First-principles data

Sc₂Ti₂BiSb [No. 107] | r2SCAN meta-GGA | Bader partial charge averaged over Sc sites: 1.41 e | Bader partial charge averaged over Ti sites: 0.57 e | Bader partial charge averaged over Bi sites: -1.92 e | Bader partial charge averaged over Sb sites: -2.04 e
C₆H₈CdI₂N₄ [No. 15] | r²SCAN+rVV10 | Bader partial charge averaged over Cd sites: 1.07 e | Bader partial charge averaged over C sites: 0.29 e | Bader partial charge averaged over N sites: -0.82 e | Bader partial charge averaged over H sites: 0.20 e | Bader partial charge averaged over I sites: -0.57 e
CaAlO(BO₃) [No. 37] | r2SCAN meta-GGA | Bader partial charge averaged over Ca sites: 1.65 e | Bader partial charge averaged over Al sites: 2.57 e | Bader partial charge averaged over B sites: 2.42 e | Bader partial charge averaged over O sites: -1.66 e
Bi₂ZnO₄ [No. 12] | r2SCAN meta-GGA | Bader partial charge averaged over Bi sites: 1.84 e | Bader partial charge averaged over Zn sites: 1.34 e | Bader partial charge averaged over O sites: -1.25 e
CrTaNbO₆ [No. 102] | r²SCAN+U | Bader partial charge averaged over Cr sites: 1.90 e | Bader partial charge averaged over Ta sites: 2.99 e | Bader partial charge averaged over Nb sites: 2.63 e | Bader partial charge averaged over O sites: -1.25 e
C₁₃H₂₁NO₂ [No. 2] | r²SCAN+rVV10 | Bader partial charge averaged over C sites: 0.14 e | Bader partial charge averaged over H sites: 0.10 e | Bader partial charge averaged over O sites: -1.29 e | Bader partial charge averaged over N sites: -1.21 e
RbLiTiSe₃ [No. 15] | r²SCAN+rVV10 | Bader partial charge averaged over Rb sites: 0.81 e | Bader partial charge averaged over Li sites: 0.89 e | Bader partial charge averaged over Ti sites: 1.72 e | Bader partial charge averaged over Se sites: -1.14 e
NaCeBrCl₄ [No. 12] | r²SCAN+rVV10 | Bader partial charge averaged over Na sites: 0.89 e | Bader partial charge averaged over Ce sites: 2.17 e | Bader partial charge averaged over Br sites: -0.51 e | Bader partial charge averaged over Cl sites: -0.64 e